Simulation summary

Task: estimate the r2SCAN+U result for Fe1 Li1 O2 (space group P-4m2).
Answer: maximum local magnetic moment 3.71 μ_B, saturation magnetic polarisation J<sub>s</sub> 0.00 T and energy by which FM order is favored over the best competing order -274 meV per magnetic atom
In the lab, Fe1 Li1 O2 (tetragonal, I41/amd) shows an ordered moment of 4.5 μB (for Fe, 77 K).

Q: What does r2SCAN+D3 give for Cl6 O2 S2 (space group P2/c)?
A: The net spin moment is 0.00 μB/atom.

Task: estimate the r2SCAN+rVV10 result for Ag1 K1 Se1 (space group P4/nmm).
Answer: net spin moment 0.00 μB/atom

Task: estimate the DFT-r2SCAN result for Eu1 P4 Sr1 Th2 (space group I-4m2) (remark: the magnetic order is undecided).
Answer: maximum local magnetic moment 6.67 μ_B, saturation magnetic polarisation J<sub>s</sub> 0.00 T, absolute DOS spin polarization at E<sub>F</sub> 0.0 % and energy by which FM order is favored over the best competing order -2 meV per magnetic atom

Task: estimate the DFT-r2SCAN result for As3 Cu6 Na1 (space group Cm).
Answer: formation energy from the elements -0.12 eV per atom

Q: What does DFT-r2SCAN give for Rb2LaLuO4 (space group P2/m)?
A: The computed energy gap is 3.45 eV.

Task: estimate the DFT-HSE06 result for Au1 Cl2 F1 Pb1 (space group Cmme).
Answer: volume per atom 25.9 Å^3/atom

Q: What does DFT-HSE06 give for As2 Cl6 O2 (space group P2<sub>1</sub>/c)?
A: The computed energy gap is 4.10 eV.